DFT results

PBEsol on HSE06 geometries predicts that molybdenum at an interstitial site in monoclinic HfO2 [P21/c] (charge -3, spin 1/2, about C1 symmetry, nucleus: Hf with 7 O at 2.10 to 2.28 Å and 1 Mo at 2.55 Å, 2.55 Å from the atom with the most spin) (remark: hardly checked against measurements for such a metal; this charge is never the stable one; the orbital term is left out, and may be large; the isotropic part lacks core polarization) has a Hf-177 isotropic HFCC of 32.6 MHz and a ¹⁷⁷Hf anisotropic hyperfine parameter b (A∥ = a + 2b) of 5.84 MHz.